Computed values

compound	symmetry	case	experiment	theory	remark	result
Ru₃TaSc₂Si₃	#38	-	-	r2SCAN	-	D_calc 8.040 g/cc; avg. NN distance r_NN 2.527 Å; cell length a 3.513 Å; lattice parameter b 11.50 Å; lattice parameter c 6.731 Å; avg. NN distance at the Ta site (11 neighbors) 2.807 Å
GaAgTe₂	#122	-	band gap 1.32 eV (chalcopyrite, direct)	HSE06	-	calculated VBM–CBM gap 1.2 eV
Al₂InSc₂N₅	#12	+1% (001) biaxial strain	-	PBEsol	-	V/N 10 Å^3/atom
Zn₄As₂IBr	#82	-	-	PBEsol	doubtful	mean high-frequency relative permittivity 7.882; zero-frequency electronic refractive index (directional average) 2.808